Simulation summary

TaZn7 in Fm-3m, -1.5% uniaxial strain along [111] by optB88-vdW → density of states within about 0.2 eV of the Fermi energy 0.295 states/eV per atom
Pb<sub>5</sub>Sn<sub>3</sub> in P4/mmm by rev-vdW-DF2 (remark: doubtful) → density of states within about 0.2 eV of the Fermi energy 0.444 states/eV per atom